First-principles data

At the r²SCAN level, Mg-substituted 4H-SiC (P63mc, 2.78% of Si atoms replaced, dopant density 1.3×10²¹ cm⁻³) (periodic array of neutral dopants, site beside 4 C (quasi-cubic), at the undoped r2SCAN lattice, site symmetry 3m) (remark: not checked against measurements; another form is close in energy, and other methods may prefer it) shows an average relative change in lattice parameter for an unconstrained cell of 0.325 %, a c-axis strain εc for an unconstrained cell of 0.334 %, a relative linear expansion perpendicular to c expected on cell optimization of 0.320 %, a relative change in lattice parameter per unit dopant concentration of 2.42 Å^3 and a calculated band gap change due to dopant-induced lattice strain alone of 0.000 eV.
At the r²SCAN level, GaN (P63mc) with Zr on 1.39% of the Ga sites (6.1×10²⁰ cm⁻³) (periodic array of neutral dopants, at the undoped r2SCAN lattice) (remark: not checked against measurements) shows an average relative change in lattice parameter for an unconstrained cell of 0.260 %, a c-axis strain εc for an unconstrained cell of 0.246 %, a relative linear expansion perpendicular to c expected on cell optimization of 0.267 %, a relative change in lattice parameter per unit dopant concentration of 4.26 Å^3 and a calculated band gap change due to dopant-induced lattice strain alone of -0.052 eV.
At the r²SCAN level, P6_3mc ZnO with a substitutional Nb_Zn concentration of 5.9×10²⁰ cm⁻³ (1.39% of Zn sites) (periodic array of neutral dopants, at the undoped r2SCAN lattice, site symmetry m) (remark: not checked against measurements; another form is close in energy, and other methods may prefer it) shows an average relative change in lattice parameter for an unconstrained cell of 0.228 %, a c-axis strain εc for an unconstrained cell of -0.064 %, a relative linear expansion perpendicular to c expected on cell optimization of 0.374 %, a relative change in lattice parameter per unit dopant concentration of 3.88 Å^3 and a calculated band gap change due to dopant-induced lattice strain alone of -0.005 eV.
At the r²SCAN level, cubic SrTiO3 (Pm-3m) doped with Sn on 12.5% of the Ti sites (2.1×10²¹ cm⁻³) (neutral dopants in a periodic supercell, undoped r2SCAN lattice parameters) (remark: not checked against measurements; forms that distort the whole host were lower) shows an average relative change in lattice parameter for an unconstrained cell of 0.516 %, a relative change in lattice parameter per unit dopant concentration of 2.46 Å^3 and a calculated band gap change due to dopant-induced lattice strain alone of -0.035 eV.
At the r²SCAN level, Zn2SnO4 (P4122) with 6.25% of the Sn atoms replaced by Sb (7.7×10²⁰ cm⁻³) (neutral dopants in a periodic supercell, undoped r2SCAN lattice parameters) (remark: not checked against measurements) shows an average relative change in lattice parameter for an unconstrained cell of 0.117 %, a c-axis strain εc for an unconstrained cell of 0.090 %, a relative linear expansion perpendicular to c expected on cell optimization of 0.130 %, a relative change in lattice parameter per unit dopant concentration of 1.51 Å^3 and a calculated band gap change due to dopant-induced lattice strain alone of -0.014 eV.
According to r²SCAN, α-Ga2O3 (R-3c) with W at 3.12% of the Ga positions and a dopant density of 1.3 × 10²¹ /cm³ (periodic array of neutral dopants, at the undoped r2SCAN lattice, site symmetry 3) (remark: not checked against measurements) has an average relative change in lattice parameter for an unconstrained cell of 0.311 %, a c-axis strain εc for an unconstrained cell of 0.227 %, a relative linear expansion perpendicular to c expected on cell optimization of 0.353 %, a relative change in lattice parameter per unit dopant concentration of 2.40 Å^3 and a calculated band gap change due to dopant-induced lattice strain alone of -0.106 eV.
According to r²SCAN, InAs (F-43m) with N on 3.12% of the As sites (5.6×10²⁰ cm⁻³) (periodic array of neutral dopants, at the undoped r2SCAN+rVV10 lattice) (remark: not checked against measurements) has an average relative change in lattice parameter for an unconstrained cell of -0.578 %, a relative change in lattice parameter per unit dopant concentration of -10.41 Å^3 and a calculated band gap change due to dopant-induced lattice strain alone of 0.095 eV.
At the r²SCAN level, C-substituted AlP (F-43m, 1.56% C occupancy on the Al site, 3.8×10²⁰ cm⁻³) (neutral dopants in a periodic supercell, undoped r2SCAN lattice parameters) (remark: not checked against measurements) shows an average relative change in lattice parameter for an unconstrained cell of -0.292 %, a relative change in lattice parameter per unit dopant concentration of -7.69 Å^3 and a calculated band gap change due to dopant-induced lattice strain alone of -0.016 eV.
According to r²SCAN, GaP (F-43m) with Zn on 6.25% of the Ga sites (1.5×10²¹ cm⁻³) (periodic array of neutral dopants, at the undoped r2SCAN lattice) (remark: not checked against measurements) has an average relative change in lattice parameter for an unconstrained cell of -0.077 %, a relative change in lattice parameter per unit dopant concentration of -0.50 Å^3 and a calculated band gap change due to dopant-induced lattice strain alone of -0.004 eV.
According to r²SCAN+rVV10, P-doped 2H-MoTe2 (P63/mmc) with 1.56% of Te sites substituted (4.1×10²⁰ cm⁻³) (bulk layered phase, periodic dopants (q = 0), cell fixed to the undoped r2SCAN+rVV10 lattice) (remark: not checked against measurements) has an average relative change in lattice parameter for an unconstrained cell of -0.145 %, a c-axis strain εc for an unconstrained cell of -0.314 %, a relative linear expansion perpendicular to c expected on cell optimization of -0.060 %, a relative change in lattice parameter per unit dopant concentration of -3.57 Å^3 and a calculated band gap change due to dopant-induced lattice strain alone of -0.015 eV.
At the r²SCAN level, rutile GeO2 (P42/mnm) doped with Ta on 4.17% of the Ge sites (1.5×10²¹ cm⁻³) (neutral dopants in a periodic supercell, undoped r2SCAN lattice parameters) (remark: not checked against measurements) shows an average relative change in lattice parameter for an unconstrained cell of 0.470 %, a c-axis strain εc for an unconstrained cell of 0.764 %, a relative linear expansion perpendicular to c expected on cell optimization of 0.323 %, a relative change in lattice parameter per unit dopant concentration of 3.15 Å^3 and a calculated band gap change due to dopant-induced lattice strain alone of -0.215 eV.